Simulation summary

* barium scandium silver telluride BaScAgTe3 (space group Cmcm): TASK reciprocal of the direction-averaged inverse hole effective mass 0.319 m0
* Ce2ZrO6 (space group P-3m1): GGA-PBEsol (remark: doubtful) reciprocal of the direction-averaged inverse hole effective mass 2.160 m0
* K3SbO4 (space group P-43n): vdW-DF3-opt2 (remark: doubtful) reciprocal of the direction-averaged inverse hole effective mass 6.810 m0
* Al2TeSe2 (space group P1), cell parameters taken from Ga2TeSe2: r²SCAN (remark: doubtful) reciprocal of the direction-averaged inverse hole effective mass 0.626 m0
* C8H10N2 (space group P2_1/c): rVV10 reciprocal of the direction-averaged inverse hole effective mass 1.664 m0
* C8H18As2O4 (space group C2/m): HSE06+D3 (remark: doubtful) reciprocal of the direction-averaged inverse hole effective mass 5.253 m0
* lanthanum telluride La2Te3 (space group Fddd): MGGAC reciprocal of the direction-averaged inverse hole effective mass 0.659 m0
* RbLi2BrCl2 (space group Immm), uniaxial strain ∥ [010]: +0.8%: TASK (remark: doubtful) reciprocal of the direction-averaged inverse hole effective mass 1.871 m0
* rubidium silver cobalt chloride Rb2AgCoCl6 (space group P-3m1): TASK (remark: doubtful) reciprocal of the direction-averaged inverse hole effective mass 3.510 m0
* Ca2AuO2Cl (space group R-3m): GGA-PBEsol (remark: doubtful) reciprocal of the direction-averaged inverse hole effective mass 6.923 m0
* Sr2SiO4 (space group I4/mmm): revTPSS reciprocal of the direction-averaged inverse hole effective mass 1.144 m0
* Nb2Co2SiGe (space group P-4m2), uniaxial strain ∥ [001]: +2.4%: MS-PBEl (remark: doubtful) reciprocal of the direction-averaged inverse hole effective mass 0.589 m0
* RbMgAuTe2 (space group Cmme): vdW-DF3-opt2 reciprocal of the direction-averaged inverse hole effective mass 0.587 m0
* Na2BeGeAs2 (space group P3m1): r²SCAN (remark: doubtful) reciprocal of the direction-averaged inverse hole effective mass 0.633 m0
* SnSi5N8 (space group I-4): GFN1-xTB (tight binding) (remark: doubtful) reciprocal of the direction-averaged inverse hole effective mass 2.126 m0
* C6H8Br2N2Ni (space group P2/c), cell parameters taken from C6H8Cl2N2Ni: LDA (remark: doubtful) reciprocal of the direction-averaged inverse hole effective mass 2.412 m0